Calculated properties

K4SnSiO6 (P21/m) was studied in LDA, where its formation energy equals -2.23 eV per atom.